Task: estimate the DFT-PBEsol result for CaPt3B (P-31m).
Answer: near-Fermi-level density of states (DOS, window half-width ≈ 0.4 eV) 0.300 states/eV per atom

Task: estimate the DFT-PBEsol result for a neutral Pt vacancy (V_{Pt}) (next to 2 Au and 10 Pt) in Pt₈Au (I4/mmm, #139) (Pt-rich case, periodic cell with 27 atoms).
Answer: ΔE_f 0.87 eV